DFT results

crystal & space group & case & functional & remark & result \\
\hline
InGaNSb & R3m & - & HISS & - & volume 21 Å³ per atom \\
Mn5Hg3S8 & P3m1 & - & PET-OMat-S (machine-learned potential) & not the ground state & elastic constant C44 14.73 GPa; Poisson's ratio (Hill average) 0.367; longitudinal speed of sound in a polycrystal 4.003 km/s; transverse speed of sound in a polycrystal 1.835 km/s; elastic Debye temperature 213.3 K \\
TiWS2Te2 & P-6m2 & +2% uniaxial strain along [11-20] & r2SCAN & - & largest spin moment on one atom 0.102 μB \\
Cs₂FBr & R3̄m & - & SG4 & - & volume 36 Å³ per atom \\
NaKCl2 & R-3m & - & PET-OMAD-S (machine-learned potential) & - & volume 26 Å³ per atom \\
RbLiSe & P4/nmm & - & HSE06 & - & calculated band gap 3.4 eV \\
CdHgZn₂S₄ & I4̄ & - & PBEsol & - & elastic Debye temperature 253.8 K \\
In₃Bi₂ & C2/m & - & HSE06 & - & calculated band gap 0.0 eV \\
ScPtCuZn & F-43m & - & PBEsol & - & formation energy -0.6 eV per atom \\
Bi₃SbS₄Br₄ & P1 & +1.2% biaxial strain in the (100) plane & r²SCAN+D3(BJ) & - & calculated smallest direct gap 2.023 eV \\
ordered Sn₀.₅Ge₁.₅C & P3m1 & +1.6% biaxial strain in the (0001) plane, other dimensions held & OFR2 & - & density of states within about 0.2 eV of the Fermi level 0.112 states/eV per atom; energy relative to the unstrained cell 4.864 meV/atom; mean in-plane stress, positive in tension 3.536 GPa \\
Pt₈Co₂ZnHg & I4/mmm & - & MACE-MPA-0 (machine-learned potential) & - & formation energy -0.1 eV per atom \\
zinc-blende beryllium sulphide & - & +1% biaxial strain in the (110) plane & PBEsol & - & volume 14 Å³ per atom \\
Al₃P₂N & I4̄m2 & - & LDA & - & lowest optical phonon at the zone centre (negative if imaginary) 127.2 cm⁻¹ \\
ZnCrF₆ & R3̄ & -1.2% uniaxial strain along [0001] & PBEsol & - & lowest optical phonon at the zone centre (negative if imaginary) 110.2 cm⁻¹ \\
Hf₂CrIn & P4/mmm & - & HSE06 & - & lowest optical phonon at the zone centre (negative if imaginary) 77.42 cm⁻¹ \\